wurtzite AlN (P6<sub>3</sub>mc), Sc<sub>Al</sub>–S<sub>N</sub> center, charge 0, spin 1/2, about Cs symmetry, nucleus: Al with 3 N at 1.85 to 1.87 Å and 1 S at 2.19 Å, 3.8 Å from the atom with the most spin by DD-PBE0 on HSE06 geometries => ²⁷Al C<sub>Q</sub> 9.51 MHz, integrated spin magnetization in the atom's Voronoi volume 0.024 electrons
θ-Al<sub>2</sub>O<sub>3</sub>, F<sub>O</sub>–F<sub>O</sub> center, charge +1, spin 1/2, on the O site with 3 Al at a mean 1.83 Å and the O site with 3 Al at a mean 1.79 Å, about C1 symmetry, nucleus: Al with 2 O at 1.76 to 1.77 Å and 2 F at 1.85 to 1.90 Å, with the most spin by DD-PBE0 on HSE06 geometries (remark: this charge is never the stable one) => ²⁷Al C<sub>Q</sub> 18.4 MHz, integrated spin magnetization in the atom's Voronoi volume 0.331 electrons